With r2SCAN, we obtain for Sc₆HfZr₅ [C2/m] a formation enthalpy of 0.09 eV atom⁻¹.
With r2SCAN, we obtain for Ti₃PdPt₂In₂Al [Amm2] a 5s orbital population per In atom (occupied states) of 1.1, a centroid of the occupied In 5s PDOS (EF = 0) of -6.62 eV, a 5p orbital population per In atom (occupied states) of 2.5, a centroid of the occupied In 5p PDOS (EF = 0) of -3.39 eV, a 3p orbital population per Al atom (occupied states) of 2.4 and a centroid of the occupied Al 3p PDOS (EF = 0) of -3.48 eV.
With r²SCAN+rVV10, we obtain for C2H6BiN9OS [P-1] an elastic stiffness constant C44 of 15.2 GPa, an elastic stiffness constant C55 of 12.3 GPa, an elastic stiffness constant C66 of 16.1 GPa, an elastic stiffness constant C14 of 1.1 GPa, an elastic stiffness constant C15 of -6.4 GPa and an elastic stiffness constant C16 of 0.7 GPa.
Calculations on Cr₉(PO₄)₈ [P1̄] with HSE06 yield a calculated energy gap of 0.07 eV.